{"formula": "Pd₃Sn(110) (Pm3̄m)/CoGa(110) (Pm3̄m)", "xc": "r²SCAN+rVV10", "work of separation [J/m²]": 3.22, "shortest distance across [Å]": 2.59, "contact potential [eV]": -0.701}
{"formula": "I-43d Y2C3(110) on Fm-3m Cu(110), fit 2", "xc": "r²SCAN+rVV10", "work of separation [J/m²]": 2.48, "shortest distance across [Å]": 1.97, "contact potential [eV]": -1.59}
{"formula": "Al(100) (Fm3̄m)/WN(101̄2) (P6̄m2), lattice match 2", "xc": "r²SCAN+rVV10", "work of separation [J/m²]": 3.83, "shortest distance across [Å]": 2.68, "contact potential [eV]": -0.0414}
{"formula": "Pmmm KAuO2(011) on P42/mnm TiO2(110)", "xc": "r²SCAN+rVV10", "work of separation [J/m²]": 1.46, "shortest distance across [Å]": 2.16, "interface dipole [eV]": -1.69}
{"formula": "Cu₂SiS₃(010) (Cc)/K₂O(110) (Fm3̄m)", "xc": "r²SCAN+rVV10", "work of separation [J/m²]": 1.56, "shortest distance across [Å]": 1.59, "interface dipole [eV]": 2.57}
{"formula": "F-43m SiC(100) on F-43m TiPtGe(100), fit 3", "xc": "r²SCAN+rVV10", "work of separation [J/m²]": 4.31, "shortest distance across [Å]": 1.93, "interface dipole [eV]": 2.10}
{"formula": "P3121 Te(10-10) on P4/nmm SrHCl(001)", "xc": "r²SCAN+rVV10", "work of separation [J/m²]": 0.194, "shortest distance across [Å]": 3.48, "interface dipole [eV]": -0.117}
{"formula": "ThN(100) (Fm3̄m)/Hf₂N₂S(011̄1) (P3̄m1)", "xc": "r²SCAN+rVV10", "remark": "this method failed a lab check: work of separation", "work of separation [J/m²]": 1.76}